Simulation summary

1. CuAu-type As2GaIn, arsenic-on-indium antisite defect, M_tot = 0 μ_B at q = +2, M_tot = 1 μ_B at q = +1: HSE06 (remark: such barriers missed their lab check, and real ones can be far lower) classical electron capture barrier at charge +2 from the configuration coordinate diagram 0.01 eV, non-radiative electron-capture barrier by Marcus theory, starting from charge state +2 0.01 eV, ΔEb for hole capture, q = +1 (classical, from potential energy curves along the configuration coordinate) 0.08 eV, hole capture barrier from Marcus theory (initial charge state +1) 0.07 eV
2. amorphous HfO2 bearing 6.7 OH groups per square nanometer, Ti atom (bonded to 4 Cl, and to O of the surface) of intact adsorbed TiCl4, 0.84 nm⁻² coverage: r²SCAN ΔSCF on r²SCAN+rVV10 geometries (remark: its lab check passed, but had no case like this; one small patch, and a learned potential made the glass; its calibration, in a metal, may not carry over; a bond of the surface opens; less sure for a transition metal in a compound) Ti 2p3/2 BE (vs. E_vac of the adsorbate-free surface, one-point calibration to experiment) 462.04 eV